We ran vdW-DF3-opt1 on Ag substituting for Sn in D019 Ti3Sn (P63/mmc) (16.7% Ag) (remark: doubtful: the average over energy may be far from the value at the Fermi level itself, and can even change the other way) and found that its D(E) averaged from about 0.4 eV below to about 0.4 eV above EF is 1.249 states/eV per atom.

We ran DFT-r2SCAN on the (010) face of intermetallic MnFe5Co2 (Cmm2) (film 5.9 angstroms in thickness) (remark: doubtful: the cell isn't fully relaxed) and found that its D(E) averaged from about 0.2 eV below to about 0.2 eV above EF is 0.811 states/eV per atom, its spin polarization around the Fermi energy is -59.02 % and its max. atomic spin moment ms is 3.753 Bohr magnetons.

When the (10-11) face of Cs2Sb2Al2O7 (P-3m1) (film 8.7 angstroms in thickness) is calculated with DFT (LDA), the surface formation energy is 0.98 J m⁻².

We ran DFT-HSE06 on a substitutional platinum impurity at the titanium site in C54 TiSi2 (Fddd) (substitution level 1/12) and found that its D(E) averaged from about 0.4 eV below to about 0.4 eV above EF is 0.249 states/eV per atom.

We ran DFT-HSE06 on a substitutional platinum impurity at the copper site in sodium copper titanium sulfide NaCuTiS3 (Pnma) (substitution level 1/8) and found that its calculated widest gap in the density of states around EF is 0.360 eV and its calculated electronic gap between occupied and empty levels is 0.000 eV.

We ran DFT-r2SCAN on Mo substituting for Mn in MnAu4Ag (P4/mmm) (1 in 4) (remark: not the ground state) and found that its substitutional energy is 2.09 eV.

We ran DFT-PBEsol on intermetallic TiIrRh (P2/c) and found that its D(E) averaged from about 0.4 eV below to about 0.4 eV above EF is 0.688 states/eV per atom.

When a (010) film of BiSb3Te6 (about 8 Å thick (on the ordered crystal's own axes), with S for the outermost Te) is calculated with HISS, the calculated Eg^dir is 1.179 eV.

When the neutral phosphorus vacancy (5-fold site) in yttrium copper phosphide YCu3P2 (P-1) (calculated in a cell of 24 atoms) is calculated with DFT-PBEsol, the D(E) averaged from about 0.4 eV below to about 0.4 eV above EF is 0.250 states/eV per atom.

We ran WC on neutral aluminum on the nickel site (site 1 of 2) in intermetallic Ni2AgCuAl6 (P3m1) (calculated in a cell of 40 atoms) and found that its D(E) averaged from about 0.4 eV below to about 0.4 eV above EF is 0.253 states/eV per atom.

We ran DFT-PBEsol on neutral gold on the magnesium site in intermetallic Mg2Au2Ag (P4/mbm) (30-atom supercell, elemental reference states) and found that its defect formation energy is 1.06 eV.

When the (100) face of intermetallic FeIr2 (C2/m) (film 18.6 angstroms in thickness) is calculated with DFT-r2SCAN (remark: not the ground state), the D(E) averaged from about 0.2 eV below to about 0.2 eV above EF is 0.922 states/eV per atom, the spin polarization around the Fermi energy is 4.54 % and the max. atomic spin moment ms is 3.198 Bohr magnetons.

When the (10-10) surface of BaIrRh2In4 (R-3m) (6.5 Å film) is calculated with DFT-PBEsol, the D(E) averaged from about 0.2 eV below to about 0.2 eV above EF is 0.723 states/eV per atom.

We ran DFT-r2SCAN on TiV5Ag8 (Amm2) (remark: doubtful) and found that its average distance d_avg from V to the 14 nearest atoms is 2.954 Å.

We ran DFT-r2SCAN on GdPd2In (Fm-3m) and found that its D(E) averaged from about 0.4 eV below to about 0.4 eV above EF is 0.537 states/eV per atom, its spin polarization around the Fermi energy is 2.29 % and its max. atomic spin moment ms is 7.113 Bohr magnetons.

We ran DFT-r2SCAN on In substituting for Ge (site 8 of 9) in Ge9Si7 (Cm) (1 in 18) and found that its substitutional energy is 0.86 eV.